{"formula": "lanthanum tantalate", "sg": "P2/c", "xc": "GGA-PBEsol", "average distance from La to its 8 nearest neighbors [Å]": 2.492}